compound & space group & case & method & remark & result \\
\hline
PbSiP2 & R3m & - & GLLB-SC & - & electron effective mass 0.36 m_e \\
Ga2TeS & P-6m2 & - & PBE+D3(BJ) & - & lowest optical phonon at the zone centre (negative if imaginary) 23.14 cm⁻¹ \\
NbTaY$_{3}$La$_{3}$O$_{14}$ & P1, #1 & - & revTPSS & doubtful & electron effective mass 1.64 m_e \\
2H-SnS$_{2}$ & - & (0001) biaxial strain, ε = +3% & PET-OMAD-S+D3(BJ) (machine-learned potential) & - & energy relative to the unstrained cell 15.65 meV/atom; mean in-plane stress, positive in tension 3.797 GPa \\
Al$_{2}$NAs & P3m1, #156 & - & r²SCAN & - & volume 15.9 Å³/atom \\
GeSiO4 & C2 & +3% uniaxial strain along [001] & r²SCAN & - & electron effective mass 0.60 m_e \\
InBN$_{2}$ & R3m, #160 & - & rSCAN & - & hole mass (harmonic mean over directions) 0.346 m_e \\
Al$_{8}$CuRuMo$_{2}$ & Pmm2, #25 & (001) biaxial strain, ε = +1% & r²SCAN & - & lattice constant a 2.809 Å; lattice constant b 4.419 Å; lattice constant c 17.39 Å; density 4.402 g/cm³; mean distance to the nearest neighbour 2.578 Å; shortest distance from Ru to its first shell of neighbours 2.490 Å \\
MgCo$_{4}$Ge & P$\bar{6}$m2, #187 & - & PBE & doubtful & magnetic moment 0.65 μB/atom \\
MoBiN$_{3}$ & P4mm, #99 & - & PBE & - & volume 14.8 Å³/atom \\
GaMg$_{14}$Ba & Amm2, #38 & - & vdW-DF & - & density of states within about 0.4 eV of the Fermi level 0.460 states/eV per atom \\
WMo7N8 & Cm & at 3 GPa & RPBE & - & density of states within about 0.4 eV of the Fermi level 0.402 states/eV per atom \\